First-principles data

Q: What does r2SCAN with a full core hole give for the O atom (of those within 4 Å) whose 1s level changes most at an O vacancy (charge 0) in amorphous form of InGaZnO$_4$ (remark: such values missed their lab check; a learned potential made the glass; some sites may ionize in a larger cell; some sites include a lasting rearrangement of the glass)?
A: The shift of the O K-edge absorption threshold with respect to the same atom in the absence of the defect, maximum across 64 sites is 0.42 eV, the standard deviation (1σ) of the O K-edge absorption onset shift over 64 sites is 0.35 eV, the avg. O K-edge XAS ΔE$_{onset}$ (3 sites bonded to 2 Ga + 1 Zn, ref. same atom without defect) is -0.29 eV, the avg. O K-edge XAS ΔE$_{onset}$ (6 sites bonded to 1 Ga + 2 Zn, ref. same atom without defect) is -0.16 eV, the avg. O K-edge XAS ΔE$_{onset}$ (6 sites bonded to 2 In + 1 Ga, ref. same atom without defect) is -0.25 eV and the shift of the onset of the O K-edge absorption (relative to the same atom without the defect, mean over the 8 sites where it's bonded to 2 In, 1 Ga and 1 Zn) is -0.27 eV.